Computed values

## ZrS2, sheet, +1.5% uniaxial strain along a shortest lattice vector
PET-OMAD-S+D3(BJ) (machine-learned potential) results
energy relative to the unstrained structure: 1.815 meV atom⁻¹
in-plane uniaxial stress (+ tensile, − compressive): 1.026 N/m

## ordered Ge0.5Si0.5C (space group P3m1), +3.6% biaxial strain in the (11-20) plane, other dimensions held
DFT-PBEsol results
remark: doubtful
energy relative to the unstrained structure: 44.53 meV atom⁻¹